Calculated properties

Ir(111)-(2×2)-O (θ = 1/4, fcc sites), surface Ir atom (bonded to O and 9 Ir, and to In of the adsorbate; 1.2 Å below the adsorbate-free surface's top heavy atom; one of 3 alike) beside intact adsorbed InCl3, surface concentration Γ = 0.98 nm⁻²
functional: r²SCAN on r²SCAN+rVV10 geometries
remark: partly dissociated, with a bond stretched by over 18%
Bader charge of Ir (ground state): 0.12 e
Bader charge of Ir (with the core hole, counting its charge): -0.03 e

TiN (titanium nitride) (space group Fm3̄m), Irᵢ migration
functional: DFT-r2SCAN
Bader charge of Ir (at the transition state): -0.20 e
magnetic moment of Ir (at the transition state): 0 μB
relaxation volume (at the transition state): 27.3 Å³
shortest Ir-N distance (at the transition state): 1.93 Å
shortest Ir-Ti distance (at the transition state): 2.14 Å

Ir atom inserted into amorphous Ta₃N₅, in charge state +1, mean value across supercells
functional: DFT-r2SCAN
remark: a learned potential made the glass; an electronic state is unsure
Bader charge of Ir (at the transition state of migration): 0.43 e
net spin moment (at the transition state of migration): 0.0 μB
distance from Ir to its nearest atom (at the transition state of migration): 2.08 Å
strain energy of the glass (at the transition state of migration): 2.21 eV

MoSi₂ (molybdenum silicide) (space group I4/mmm), Ir-on-Mo substitution
functional: DFT-r2SCAN
Bader charge of Ir: -1.29 e
magnetic moment of Ir: 0 μB
relaxation volume: -1.2 Å³
shortest Ir-Si distance: 2.65 Å
shortest Ir-Mo distance: 3.17 Å

NbC (niobium carbide) (space group Fm3̄m), vacancy-mediated Ir diffusion, substitutional on the C site, paired with V_C
functional: DFT-r2SCAN
Bader charge of Ir (at the transition state): -1.16 e
magnetic moment of Ir (at the transition state): 0 μB
relaxation volume (at the transition state): 19.1 Å³
shortest Ir-C distance (at the transition state): 2.03 Å
shortest Ir-Nb distance (at the transition state): 2.44 Å